Computed values

r2SCAN+rVV10 predicts that orthorhombic bismuth iridium oxide (BiIr₂O₇) in Pca2₁, no. 29 has a calculated electronic band gap of 0.0 eV. r2SCAN+rVV10 predicts that cubic RbTlGe₂Te₃ in P2₁3, no. 198 has an average volume per atom of 35 Å^3/atom.